compound & space group & method & elastic stiffness c44 [GPa] & Poisson's ratio ν$_{H}$ in the Hill approximation & longitudinal wave velocity of the polycrystalline aggregate [km/s] & S-wave velocity of the polycrystalline material [km/s] & Debye temperature (elastic) [K] \\
\hline
Ba3S2Te & P-3m1 & PET-OMAD-S+D3(BJ) (machine-learned potential) & 37.42 & 0.268 & 3.880 & 2.184 & 224.3 \\
Al$_{4}$CuPd$_{2}$ & No. 123 & PET-MAD-S 1.6 (machine-learned potential) & 71.28 & 0.316 & 5.685 & 2.947 & 397.0 \\
Al$_{5}$NiY & No. 123 & MACE-MPA-0 (machine-learned potential) & 75.05 & 0.196 & 7.179 & 4.415 & 561.0 \\
KGeSb & No. 156 & PET-MAD-S 1.6+D3(BJ) (machine-learned potential) & 17.91 & 0.260 & 3.558 & 2.027 & 213.6 \\